Q: What does DFT (r2SCAN) give for the Ca/AlGaAs2(001) interface?
A: The γ_int is -2.74 J/m².